DFT results

formula & symmetry & method & result \\
\hline
CaTcIrSi$_{2}$ & I-4m2 & DFT-r2SCAN & Bader volume averaged over Ca sites 12.8 Å³; Bader volume averaged over Tc sites 19.6 Å³; Bader volume averaged over Ir sites 24.1 Å³; Bader volume averaged over Si sites 14.6 Å³ \\
La3Cu4Zn4 & Immm & DFT-r2SCAN & Bader volume averaged over La sites 23.2 Å³; Bader volume averaged over Cu sites 19.4 Å³; Bader volume averaged over Zn sites 18.7 Å³ \\
LaIrPtGa$_{2}$ & P4/nmm & DFT-r2SCAN & Bader volume averaged over La sites 20.8 Å³; Bader volume averaged over Ir sites 21.9 Å³; Bader volume averaged over Pt sites 25.7 Å³; Bader volume averaged over Ga sites 13.7 Å³ \\
MnNiCu14 & Amm2 & DFT-r2SCAN & Bader volume averaged over Mn sites 10.8 Å³; Bader volume averaged over Ni sites 12.1 Å³; Bader volume averaged over Cu sites 11.6 Å³ \\
C$_{17}$H$_{17}$ClIN$_{3}$O & Cc & r2SCAN+rVV10 & Bader volume averaged over C sites 10.5 Å³; Bader volume averaged over H sites 6.4 Å³; Bader volume averaged over O sites 14.7 Å³; Bader volume averaged over N sites 11.0 Å³; Bader volume averaged over I sites 58.6 Å³; Bader volume averaged over Cl sites 31.3 Å³ \\
Mn$_{3}$Ni$_{2}$Si & Fd-3m & DFT-r2SCAN & Bader volume averaged over Mn sites 12.9 Å³; Bader volume averaged over Ni sites 12.7 Å³; Bader volume averaged over Si sites 11.9 Å³ \\
Sr2AlSnS5 & Cmc21 & DFT-r2SCAN & Bader volume averaged over Sr sites 18.7 Å³; Bader volume averaged over Al sites 5.2 Å³; Bader volume averaged over Sn sites 18.7 Å³; Bader volume averaged over S sites 30.6 Å³ \\
Mn$_{3}$Al$_{4}$Cr$_{2}$O$_{12}$ & C2/m & r2SCAN+U & Bader volume averaged over Mn sites 11.5 Å³; Bader volume averaged over Al sites 3.2 Å³; Bader volume averaged over Cr sites 7.8 Å³; Bader volume averaged over O sites 12.5 Å³ \\
Y$_{4}$Si$_{3}$S$_{12}$ & P2$_{1}$/c & DFT-r2SCAN & Bader volume averaged over Y sites 15.0 Å³; Bader volume averaged over Si sites 5.3 Å³; Bader volume averaged over S sites 30.1 Å³ \\
Pd (palladium) & R-3m & DFT-r2SCAN & Bader volume averaged over Pd sites 15.0 Å³ \\
Fe$_{2}$Se$_{3}$S & Pm & DFT-r2SCAN & Bader volume averaged over Fe sites 10.0 Å³; Bader volume averaged over Se sites 18.9 Å³; Bader volume averaged over S sites 17.6 Å³ \\
KTlTaBr$_{6}$ & P-31c & r2SCAN+rVV10 & Bader volume averaged over K sites 22.5 Å³; Bader volume averaged over Tl sites 33.7 Å³; Bader volume averaged over Ta sites 13.6 Å³; Bader volume averaged over Br sites 39.7 Å³ \\
Ti5Co6In & Cmmm & DFT-r2SCAN & Bader volume averaged over Ti sites 9.8 Å³; Bader volume averaged over Co sites 16.1 Å³; Bader volume averaged over In sites 17.1 Å³ \\
Si2N3H & Cmc21 & DFT-r2SCAN & Bader volume averaged over Si sites 3.1 Å³; Bader volume averaged over N sites 16.8 Å³; Bader volume averaged over H sites 3.5 Å³ \\
C20H16N2O8 & P-1 & r2SCAN+rVV10 & Bader volume averaged over C sites 9.2 Å³; Bader volume averaged over H sites 4.8 Å³; Bader volume averaged over O sites 17.3 Å³; Bader volume averaged over N sites 14.3 Å³ \\
CsNaBr$_{2}$ & P4/nmm & r2SCAN+rVV10 & Bader volume averaged over Cs sites 42.2 Å³; Bader volume averaged over Na sites 9.3 Å³; Bader volume averaged over Br sites 46.5 Å³ \\
KPF$_{6}$ (potassium hexafluorophosphate) & R-3 & DFT-r2SCAN & Bader volume averaged over K sites 19.1 Å³; Bader volume averaged over P sites 2.1 Å³; Bader volume averaged over F sites 13.7 Å³ \\
Ti$_{2}$MoPt & Fm-3m & DFT-r2SCAN & Bader volume averaged over Ti sites 9.5 Å³; Bader volume averaged over Mo sites 18.8 Å³; Bader volume averaged over Pt sites 23.5 Å³ \\
demicheleite-(Br) (bismuth thiobromide) & - & r2SCAN+rVV10 & Bader volume averaged over Bi sites 22.8 Å³; Bader volume averaged over S sites 25.9 Å³; Bader volume averaged over Br sites 33.4 Å³ \\
TcC$_{4}$H$_{6}$S$_{4}$ & C2/m & r2SCAN+rVV10 & Bader volume averaged over Tc sites 14.6 Å³; Bader volume averaged over C sites 10.4 Å³; Bader volume averaged over H sites 6.3 Å³; Bader volume averaged over S sites 24.7 Å³ \\
RbBiGe$_{2}$Cl$_{8}$ & P-1 & r2SCAN+rVV10 & Bader volume averaged over Rb sites 28.2 Å³; Bader volume averaged over Bi sites 20.6 Å³; Bader volume averaged over Ge sites 20.6 Å³; Bader volume averaged over Cl sites 32.2 Å³ \\
TiICl$_{2}$ & P-1 & r2SCAN+U+rVV10 & Bader volume averaged over Ti sites 10.2 Å³; Bader volume averaged over I sites 44.9 Å³; Bader volume averaged over Cl sites 30.4 Å³ \\
C5H9CuNO5 & P-1 & r2SCAN+rVV10 & Bader volume averaged over N sites 11.4 Å³; Bader volume averaged over H sites 6.0 Å³; Bader volume averaged over Cu sites 9.2 Å³; Bader volume averaged over C sites 7.4 Å³; Bader volume averaged over O sites 15.4 Å³ \\
TaPd$_{5}$Cu$_{2}$ & I4/mmm & DFT-r2SCAN & Bader volume averaged over Ta sites 12.8 Å³; Bader volume averaged over Pd sites 15.6 Å³; Bader volume averaged over Cu sites 11.4 Å³ \\